{"compound": "CrVO4-type InPO4", "method": "DFT-r2SCAN", "lattice contribution to the thermal conductivity at 300 K, maximized over direction (Boltzmann equation, r2SCAN functional) [W/m-K]": 13.77}
{"compound": "NaAlO2", "space_group": "Pna21, #33", "method": "DFT-r2SCAN", "lattice contribution to the thermal conductivity at 300 K, maximized over direction (Boltzmann equation, r2SCAN functional) [W/m-K]": 10.76}
{"compound": "Cs2Li3GaO4", "space_group": "Ibam, #72", "method": "DFT-r2SCAN", "lattice contribution to the thermal conductivity at 300 K, maximized over direction (Boltzmann equation, r2SCAN functional) [W/m-K]": 4.46}
{"compound": "Sr2LaAgF8", "space_group": "I4/mmm, #139", "method": "DFT-r2SCAN", "lattice contribution to the thermal conductivity at 300 K, maximized over direction (Boltzmann equation, r2SCAN functional) [W/m-K]": 2.55}
{"compound": "ordered BeTe0.75Se0.25", "space_group": "P-4m2, #115", "method": "r2SCAN+rVV10", "lattice contribution to the thermal conductivity at 300 K, maximized over direction (Boltzmann equation, r2SCAN functional) [W/m-K]": 46.90}
{"compound": "Ga2SiTe", "space_group": "P-4m2, #115", "system": "temperature: 300", "method": "DFT-r2SCAN", "lattice contribution to the thermal conductivity at 300 K, maximized over direction (Boltzmann equation, r2SCAN functional) [W/m-K]": 18.75, "r2SCAN-BTE orientationally averaged lattice thermal conductivity at 300 K in the isotopically pure limit [W/m-K]": 17.43, "four-phonon contribution to the total scattering rate of heat-carrying phonons at 300 K (BTE, r2SCAN) [%]": 10.5, "mean free path above which phonons carry half of the heat at 300 K (Boltzmann transport, r²SCAN) [nm]": 92.1, "κph,a (300 K, r2SCAN BTE) [W/m-K]": 18.75, "κ_lat,b (300 K, BTE, r2SCAN) [W/m-K]": 18.75}
{"compound": "ZnBeTe2", "space_group": "I-42d, #122", "system": "temperature: 300", "method": "DFT-r2SCAN", "lattice contribution to the thermal conductivity at 300 K, maximized over direction (Boltzmann equation, r2SCAN functional) [W/m-K]": 16.28, "r2SCAN-BTE orientationally averaged lattice thermal conductivity at 300 K in the isotopically pure limit [W/m-K]": 16.86, "four-phonon contribution to the total scattering rate of heat-carrying phonons at 300 K (BTE, r2SCAN) [%]": 9.4, "mean free path above which phonons carry half of the heat at 300 K (Boltzmann transport, r²SCAN) [nm]": 184.4, "κph,a (300 K, r2SCAN BTE) [W/m-K]": 16.28, "κ_lat,b (300 K, BTE, r2SCAN) [W/m-K]": 16.28}
{"compound": "ordered Mg0.75Zn0.25Se", "space_group": "P-43m, #215", "method": "DFT-r2SCAN", "lattice contribution to the thermal conductivity at 300 K, maximized over direction (Boltzmann equation, r2SCAN functional) [W/m-K]": 16.23}